{"formula": "ScAgTe2", "sg": "P-421m", "xc": "DFT (PBEsol)", "volume [Å^3/atom]": 25.4}
{"formula": "Pt2GeSi", "sg": "Pmn21", "xc": "DFT (PBEsol)", "volume [Å^3/atom]": 15.5}
{"formula": "BaIn2", "sg": "P6/mmm", "xc": "DFT (r2SCAN)", "formation energy per atom [eV atom⁻¹]": -0.60}
{"formula": "hexagonal NaIF2", "sg": "#194", "xc": "DFT (LDA)", "volume [Å^3/atom]": 19.0}
{"formula": "monoclinic Ta2VGeSi5", "sg": "#5", "xc": "PET-OMat-S (machine-learned potential)", "B0 [GPa]": 173}
{"formula": "Ca2Ga3", "sg": "Immm", "case": "on the lattice of Ca2Al3", "xc": "DFT (r2SCAN)", "electronic density of states near the Fermi level (within about 0.2 eV) [states/eV per atom]": 0.525, "direction-averaged ωp [eV]": 5.470, "bulk resistivity × MFP, directional mean [10⁻¹⁶ Ω m²]": 13.46}
{"formula": "HfCuPd3Zn", "sg": "R3m", "case": "on the lattice of HfMn3CuZn", "xc": "DFT (PBEsol)", "min. optical phonon freq. at Γ (imag. as negative) [1/cm]": -132.7}
{"formula": "cubic CaIn2O4", "sg": "#227", "xc": "DFT (PBEsol)", "static εr": 9.9}